Si–H- and NH-bearing β-Si₃N₄(0001) (6.0 and 6.0 per nm² respectively), recoil ejection of SiH from the surface, outward momentum normal to the surface imparted to the entire SiH moiety, attached via 3 Si–N bonds with its Si lying 1.16 Å beneath the topmost atom, 1.50 nm² simulation cell, 0 K; r2SCAN; average Si-N bond length to the surface before the kick: 1.72 Å; d(Si-H) within the group, prior to the kick: 1.48 Å; initial net Bader charge of the group: 2.30 e; Bader charge on the kicked Si atom before the kick: 2.97 e; average QTAIM charge of the N atoms directly bonded to it before the impulse: -2.20 e